DFT results

Within r2SCAN+U with 0 eV on Ni, La16CuNi7O32 in P-1 (element: O, u: Ni 0) is found to have a surface V_O formation energy of 3.36 eV.
A dilute Ga solute in ReGe2 in C2/m was studied in r²SCAN, where its dilute heat of solution of Ga equals 0.35 eV, its Ga dissolution enthalpy under solute-saturated conditions equals 0.61 eV, its lattice volume change per dissolved gallium atom equals 0.4 Å3 and its enthalpy of solution at saturation relative to that from the pure element equals 0.25 eV.